DFT results

| crystal | space group | system | method | result |
|---|---|---|---|---|
| CuInxAl1−xTe2 (x = 0.65) | No. 122 | random alloy | HSE | E_c(k) − E_VBM at zone-boundary k = (0.5, 0.5, 0) 1.69 eV |
| scheelite-type BaMoO4 | I41/a | (110) surface, ending in O over O | r²SCAN | outward displacement of the outermost O atoms relative to the slab centre -0.13 Å |